Calculated properties

Crystal	Space group	Case	Theory	Remark	Result
rhombohedral BiSc2Te	R-3m, rhombohedral	neutral missing tellurium atom, 28-atom cell	PBEsol	-	density of states within about 0.4 eV of the Fermi level 0.572 states/eV per atom
tetragonal Ni2Co3Si10	I4/mmm, tetragonal	zinc incorporated on the silicon sublattice (site 1 of 3), 5% Zn	r2SCAN+rVV10	-	density of states within about 0.4 eV of the Fermi level 0.258 states/eV per atom
monoclinic V2Ti3C5	C2/m, monoclinic	-	PBEsol	-	density of states within about 0.4 eV of the Fermi level 0.345 states/eV per atom
Mn2FeCo	I4/mmm	-	PBEsol	doubtful: the cells may be in different spin or electronic states, so their differences needn't come from the stated change	density of states within about 0.4 eV of the Fermi level 1.259 states/eV per atom; spin polarisation near the Fermi level 22.23 %; largest spin moment on one atom 1.142 μB
orthorhombic AlGa4Y	Pmma, orthorhombic	cadmium incorporated on the aluminum sublattice, 1 in 4	HSE06	-	density of states within about 0.4 eV of the Fermi level 0.320 states/eV per atom
tetragonal W2B	I4/mcm, tetragonal	lead incorporated on the tungsten sublattice, 25% Pb	LDA	-	density of states within about 0.4 eV of the Fermi level 0.479 states/eV per atom
Ba3Nb4O12	Im-3m	neutral O vacancy, 38-atom cell	r2SCAN	doubtful	density of states within about 0.4 eV of the Fermi level 0.254 states/eV per atom
CePtBi	F-43m	-	PBEsol	-	density of states within about 0.4 eV of the Fermi level 2.588 states/eV per atom; spin polarisation near the Fermi level 66.41 %; largest spin moment on one atom 0.785 μB
tetragonal Ag3Ti2	I4/mmm, tetragonal	-	HISS	-	density of states within about 0.4 eV of the Fermi level 0.410 states/eV per atom; spin polarisation near the Fermi level 3.18 %; largest spin moment on one atom 1.231 μB
triclinic WTa3S6Te2	P1, triclinic	-	BEEF-vdW	-	density of states within about 0.4 eV of the Fermi level 0.527 states/eV per atom
TaSnS4	P21/m	V substituting for Ta, 1 in 4	r2SCAN	-	density of states within about 0.4 eV of the Fermi level 0.204 states/eV per atom; spin polarisation near the Fermi level -0.39 %; net spin moment of the cell 1.946 μB; largest spin moment on one atom 1.953 μB
triclinic InCu4Pd7	P-1, triclinic	-	r2SCAN+rVV10	doubtful: the average over energy may be far from the value at the Fermi level itself, and can even change the other way	density of states within about 0.4 eV of the Fermi level 0.524 states/eV per atom
tetragonal Zn3Au4Sc	P4/mmm, tetragonal	neutral scandium-on-zinc antisite (site 1 of 3), 32-atom cell	WC	-	density of states within about 0.4 eV of the Fermi level 0.435 states/eV per atom
La2Pt3NiSi4	P-4m2	neutral Pt vacancy (4-fold site), 30-atom cell	BEEF-vdW	-	density of states within about 0.4 eV of the Fermi level 0.538 states/eV per atom
La2AsTe	R-3m	neutral H interstitial, 28-atom cell	optB86b-vdW	-	density of states within about 0.4 eV of the Fermi level 0.404 states/eV per atom
BaAuZn2Ge	I4mm	Cd substituting for Au, 1 in 5	LDA	-	density of states within about 0.4 eV of the Fermi level 0.382 states/eV per atom
trigonal SnTiSe4	P-3m1, trigonal	aluminum incorporated on the tin sublattice, 1 in 6	rVV10	-	density of states within about 0.4 eV of the Fermi level 0.447 states/eV per atom
tetragonal Nb4O5	P4_2/nmc, tetragonal	nitrogen incorporated on the oxygen sublattice (site 1 of 2), 1 in 20	PBEsol	-	density of states within about 0.4 eV of the Fermi level 0.341 states/eV per atom
rhombohedral AlMn3Sc2	R-3m, rhombohedral	-	vdW-DF-C09	-	density of states within about 0.4 eV of the Fermi level 1.008 states/eV per atom
triclinic W2Nb2S7Se	P1, triclinic	iodine incorporated on the sulfur sublattice (site 6 of 7), 1 in 28	HSEsol	-	density of states within about 0.4 eV of the Fermi level 0.317 states/eV per atom
gamma′-AlCu3	-	gold incorporated on the aluminum sublattice, 1 in 8	r2SCAN+SOC	-	density of states within about 0.4 eV of the Fermi level 0.293 states/eV per atom
monoclinic Au4Ti	C2/m, monoclinic	lead incorporated on the titanium sublattice, 1 in 6	LDA	-	density of states within about 0.4 eV of the Fermi level 0.532 states/eV per atom
hexagonal InZr4GeN2	P-6m2, hexagonal	neutral nitrogen self-interstitial, 32-atom cell	HSE06	-	density of states within about 0.4 eV of the Fermi level 0.341 states/eV per atom
rhombohedral ZrLaN2	R-3m, rhombohedral	-	TASK	-	density of states within about 0.4 eV of the Fermi level 0.255 states/eV per atom
tetragonal ordered Sr2Sb0.5As0.5	P4/mmm, tetragonal	-	HSE12	-	density of states within about 0.4 eV of the Fermi level 0.388 states/eV per atom
As8Se3	R-3m	-	LDA	-	density of states within about 0.4 eV of the Fermi level 0.120 states/eV per atom
Mg3Hf3Zr	P63/m	neutral Mg vacancy, 28-atom cell	PBEsol	-	density of states within about 0.4 eV of the Fermi level 0.904 states/eV per atom
hexagonal ordered Ba0.5Sr0.5Au2	P6/mmm, hexagonal	neutral strontium-on-barium antisite, 24-atom cell	HSE06	-	density of states within about 0.4 eV of the Fermi level 0.285 states/eV per atom
orthorhombic GaFeGe	Fddd, orthorhombic	tin incorporated on the germanium sublattice, 25% Sn	mBEEF	-	density of states within about 0.4 eV of the Fermi level 0.462 states/eV per atom; spin polarisation near the Fermi level -19.27 %; net spin moment of the cell 5.551 μB; largest spin moment on one atom 1.689 μB
monoclinic TaSc2MgN4	P2/m, monoclinic	-	optB86b-vdW	-	density of states within about 0.4 eV of the Fermi level 0.158 states/eV per atom
cubic ordered SrMg0.5Zn0.5	Fm-3m, cubic	-	r2SCAN	-	density of states within about 0.4 eV of the Fermi level 0.772 states/eV per atom
ZnTi2N MAX phase	-	-	r2SCAN+rVV10	-	density of states within about 0.4 eV of the Fermi level 0.491 states/eV per atom